Ag₃SnGe₃SiP₆ (Fmm2, No. 42) by r²SCAN+rVV10 => magnetic moment 0.00 μB per atom
half-Heusler TaCoSn (100), ISPIN = 1 by r²SCAN+rVV10 => surface energy 2.78 J/m²
LaMg7Al5 (Imm2) by r2SCAN => formation energy -0.13 eV per atom
K₂TeS₂ (Cmc2₁, No. 36) by r²SCAN+rVV10 => volume 28.7 Å³ per atom